crystal & system & functional & remark & +1/0 CTL referenced to the VBM of amorphous In$_{2}$O$_{3}$ [eV] \\
\hline
defect complex V_O + 2 F near the heterointerface of an amorphous HfO$_{2}$ film on amorphous In$_{2}$O$_{3}$ & depth in a-HfO$_{2}$ = 2.0 Å, relative to interface 1 & HISS & one site in one model; the same calculation in HSE06 missed its lab check & 1.25 \\